Task: estimate the r2SCAN meta-GGA result for the Ag4CuAl3(110) surface (P2/m) (7.4 Å thin film).
Answer: mean NN distance 2.606 Å, height difference between the highest and lowest nuclei in the film 5.096 Å and minimum nearest-neighbour distance 2.566 Å

Task: estimate the r2SCAN meta-GGA result for a neutral zirconium-site vacancy (V_Zr) in ZrTi4N2 (R-3m) (28-atom supercell) (remark: doubtful: the cell, or its vacuum, may be too small for this result).
Answer: average outward displacement of the defect's nearest neighbors -0.016 Å and maximum host-atom displacement 1.446 Å

Task: estimate the DFT (PBEsol) result for Zr substituting for Ca in Ca2SnO4 (Pbam) (1 in 8).
Answer: substitution energy E_sub 0.98 eV

Q: What does v2-sregTM give for Zr3Te (P4/mmm)?
A: The average DOS within approximately ±0.4 eV of the Fermi level is 0.909 states/eV per atom.

Task: estimate the r2SCAN meta-GGA result for the (110) surface of wurtzite-derived Mg2SbN3 (Cmc21) (15.4 Å film).
Answer: surface energy γ 1.76 J m⁻²

Task: estimate the r2SCAN+D3(BJ) result for Ca2SF2 (P-3m1).
Answer: volume 17.0 Å3/atom

Task: estimate the DFT (PBEsol) result for palladium on the platinum site (Pd_Pt) (8-fold site) in Pt2Te (C2/m) (sublattice concentration 1/24).
Answer: substitution energy E_sub -0.17 eV

Task: estimate the r2SCAN meta-GGA result for cesium on the sodium site (Cs_Na) in KNa2VO4 (I-42m) (sublattice concentration 1/8).
Answer: a-axis length 5.725 Å, unit cell dimension c 7.777 Å, mean dopant–neighbour distance over the 4 closest atoms 2.824 Å and per-atom volume change ΔV/V0 6.768 %

Task: estimate the HSE06 hybrid DFT result for the (100) surface of LaPdZnGe2 (I-4m2) (8.4 Å film) (remark: doubtful: it includes the strain energy of another functional's geometry).
Answer: surface energy γ 1.29 J m⁻²

Task: estimate the TPSS result for a 2D sheet of HgTeSe2 (C2/m) (thickness of 2 layers).
Answer: computed E_gap 0.79 eV

Q: What does r2SCAN meta-GGA give for a neutral beryllium-on-zinc antisite (Be_Zn) (site 1 of 4) in Be2Zn4SSe5 (P3m1) (48-atom supercell)?
A: The computed maximum gap around the Fermi energy is 2.465 eV and the computed E_LUMO − E_HOMO is 2.465 eV.

Task: estimate the rVV10 result for carbon on the germanium site (C_Ge) in orthorhombic CuGeO3 (Pmma) (sublattice concentration 1/6) (remark: not the ground state).
Answer: cell spin magnetic moment 6 μ_B and maximum atom-resolved spin moment 0.643 μ_B